DFT-r2SCAN run on epsilon-hafnium dihydride, neutral H self-interstitial (H(i)), supercell of 48 atoms finished: largest shift of a host atom = 0.042 Å
DFT-PBEsol run on CV2 [P-3m1], neutral O interstitial, 27-atom cell finished: largest shift of a host atom = 2.151 Å
DFT-PBE run on Cs3RbCl4 [Cmmm], neutral Cl interstitial, 32-atom cell finished: largest shift of a host atom = 1.968 Å
DFT-PBEsol run on Cd4SeTe3 [P3m1, #156], neutral Li interstitial (Li(i)), supercell of 32 atoms finished: largest shift of a host atom = 0.129 Å